* Ir in Fm-3m, Cr on Ir's site at the intrinsic stacking fault on (111): r²SCAN magnetic moment of Cr at the site nearest the fault plane 2.28 μB, magnetic moment of Cr far from the fault 2.22 μB
* hexagonal ruthenium in P6_3/mmc, no. 194, chromium on the ruthenium sublattice at the γ_us configuration for (10-10) slip by 1/3[-12-10]: r²SCAN magnetic moment of Cr at the site nearest the fault plane 2.48 μB, magnetic moment of Cr far from the fault 1.91 μB
* Al in Fm-3m, Cr on Al's site at the intrinsic stacking fault on (111): r²SCAN magnetic moment of Cr at the site nearest the fault plane 3.02 μB, magnetic moment of Cr far from the fault 2.98 μB
* Si in Fd-3m, interstitial Cr at the coherent twin boundary on (111), charge +1: r²SCAN local magnetic moment of chromium at its most stable site in the fault 3.51 μB, magnetic moment of Cr far from the fault 3.51 μB